c-boron nitride, -1.2% uniaxial deformation along [110] by PBEsol => lowest optical phonon at the zone centre (negative if imaginary) 1049 cm⁻¹, mean lattice thermal conductivity at 300 K 921.1 W/(m K), mean lattice thermal conductivity at 300 K with a single isotope of each element 1920 W/(m K) [measured: unstrained BN (cubic, F-43m): thermal conductivity 6 W/(cm K), or 600 W/(m K) (300 K)]